compound & space group & case & functional & calculated bandgap [eV] \\
\hline
ZnN6 & #5 & - & HISS+SOC & 5.96 \\
Zn4SSe2Te & #82 & - & HSE06 & 2.40 \\
Al2NP & #115 & uniaxial strain ε = -2.4% along [100] & M06-SX & 0.00 \\
ScKF4 & #123 & - & DD-PBE0 & 10.75 \\
Mg3HgTe4 & #6 & - & HSE06 & 1.86 \\
TiGe & #198 & fixed CrGe cell & HSE12 & 0.00 \\
Cs2Rb2BeAs2 & #166 & - & r2SCAN & 1.09 \\
W2CuCS2 & P3m1 & on the lattice of Nb2CuCS2 & r2SCAN & 0.00 \\
GaAl2As2Sb & #119 & uniaxial strain ε = +0.75% along [100] & WC & 0.83 \\
Cu2CrS4 & P-42m & +2% biaxial strain in the (001) plane, other dimensions held & HSE06 & 1.13 \\
ZnIn & #194 & - & r2SCAN & 0.00 \\
Hf2SnSSe5 & #156 & uniaxial strain ε = +1.6% along [11-20] & vdW-DF2 & 0.38 \\